Simulation summary

Task: estimate the DFT (PBE) result for tetragonal CoNi$_{2}$Cu (P4mm) (-1% biaxial strain in the (001) plane).
Answer: a 2.468 Å, lattice constant c 7.255 Å, mass per unit volume 9.012 g/cm³, average nearest-neighbor distance 2.467 Å, min. Co–1NN distance 2.467 Å and longest center-to-vertex distance in the Co coordination polyhedron 2.570 Å